At the PBEsol level, Si: the Si(001) surface with 1 N and 3 H added, structure d716b6 shows a ΔE vs. initial structure of -0.12 eV.